{"formula": "hafnium silicate (HfSiO4)", "sg": "I41/amd, tetragonal", "case": "substitutional Sn on the Hf site", "xc": "DD-RSH-CAM", "(0/2−) thermodynamic transition level above the valence band edge [eV]": 6.17, "(0/2−) thermodynamic transition level below the conduction band edge [eV]": 2.69}
{"formula": "O(2×2)/Ru(0001) surface with hcp-site O at 1/4 ML coverage", "case": "surface O atom (bonded to 3 Ru, and to Hf of the adsorbate; 0.1 Å above the adsorbate-free surface's top heavy atom) beside intact adsorbed Hf(OMe)4, coverage 0.99 per nm²", "xc": "r2SCAN on r2SCAN+rVV10 geometries", "net Bader charge of the oxygen atom in the ground state [e]": -1.02, "Bader charge of O with the core hole (hole charge included) [e]": -0.73}